First-principles data

Pt2VSe4Te2 (space group #12) was studied in r2SCAN+D3(BJ), where its unit-cell parameter a equals 6.666 angstrom, its unit cell dimension b equals 11.16 angstrom and its cell length c equals 5.466 angstrom. Within PET-MAD-S 1.6 (machine-learned potential), Mg3S2Te (space group Cm) is found to have an average volume per atom of 26 Å³/atom.